Compound  Symmetry  experimental value  Method  Remark  Result
MgHf<sub>4</sub>N<sub>5</sub>  #87  -  r²SCAN  -  volume 11.3 Å³/atom
La<sub>15</sub>Cu<sub>16</sub>AlO<sub>48</sub>  #8  -  r2SCAN+U  -  heat of formation -2.22 eV atom⁻¹
Pd6PtAu2Cd9  Cmmm  -  r²SCAN  -  modulus of rigidity 31 GPa; E-modulus 85 GPa
MgZr<sub>3</sub>N<sub>4</sub>  #221  -  r²SCAN  -  volume 11.7 Å³/atom
SnV<sub>2</sub>Br<sub>6</sub>  #12  -  r2SCAN+rVV10  -  weighted surface energy of the Wulff shape 0.20 J/m^2; area fraction of the dominant facet family in the Wulff shape 72 %; flatness of the crystal's equilibrium form 1.38; elongation of the Wulff shape 2.08; sphericity of the equilibrium crystal shape 0.78; E<sub>form</sub> (5 nm NP) -0.996 eV atom⁻¹
(0001)-oriented pentatitanium trisilicide surface  #193  -  r²SCAN  on the Ti side of (0001), with the saddle 0.77 eV below the gas  r2SCAN activation energy for H<sub>2</sub>O dissociation from the gas phase 0.00 eV
Zn<sub>2</sub>Be<sub>3</sub>O<sub>5</sub>  #36  Be0.6Zn0.4O (alloy, wurtzite, P63mc): band gap = 5.01 eV  r2SCAN+rVV10  -  computed band-gap energy 4.07 eV
(012)-oriented TlBiO<sub>3</sub> surface  #54  -  r2SCAN+rVV10  -  specific surface energy 0.65 J/m^2
HgZn<sub>5</sub>O<sub>6</sub>  #157  -  r2SCAN+rVV10  -  B<sub>0</sub> 143 GPa
ZnBeSiO<sub>4</sub>  #146  -  r²SCAN  -  crystallographic density D<sub>x</sub> 3.78 g/cm3; energy relative to competing phases 1 meV atom⁻¹; cohesive energy (E<sub>coh</sub>) 5.68 eV atom⁻¹
K<sub>7</sub>AsS<sub>2</sub>  #62  -  HSE06+D3  -  computed smallest valence-to-conduction band separation at the same k-point 1.52 eV; computed SOC-corrected band gap 1.48 eV; crystallographic density D<sub>x</sub> 2.22 g/cm3; energy relative to competing phases 17 meV atom⁻¹
KTaSi2O7  P4/mbm  -  r²SCAN  -  total magnetic moment per atom 0.00 Bohr magnetons per atom
BeWN<sub>2</sub>  #186  -  DD-RSH-CAM with spin-orbit coupling  -  computed band-gap energy 1.76 eV
SnGe<sub>19</sub>Si<sub>12</sub>  #217  -  r²SCAN  -  modulus of rigidity 60 GPa; E-modulus 143 GPa
Na<sub>3</sub>Sn<sub>2</sub>GeP<sub>3</sub>  #8  -  HSE  -  computed smallest valence-to-conduction band separation at the same k-point 1.18 eV
Ti<sub>2</sub>B<sub>2</sub>C  #166  -  r²SCAN  -  crystallographic density D<sub>x</sub> 4.68 g/cm3; energy relative to competing phases 9 meV atom⁻¹; cohesive energy (E<sub>coh</sub>) 6.93 eV atom⁻¹; D(E<sub>F</sub>) 0.10 per eV per atom